At the MACE-MPA-0 (machine-learned potential) level, TaNbO5 (Cmcm) shows a formation enthalpy of -2.76 eV atom⁻¹.

At the PBE0@PBE level, monoclinic indium gallium nitride (InGa5N6) (Cm, monoclinic) shows a theoretical bandgap energy of 3.10 eV.

According to PBEsol, Cr3FeO6 (R3) (-2% biaxial strain in the (0001) plane) has a theoretical bandgap energy of 0.34 eV.

At the PBEsol level, rhombohedral CoAsO3 (R3c, rhombohedral) (+1% biaxial strain in the (0001) plane) shows a (0001) out-of-plane strain of -0.930 %.